- hexagonal NbCd<sub>2</sub> (P6/mmm): MS-PBEl computed E<sub>gap</sub> 0.0 eV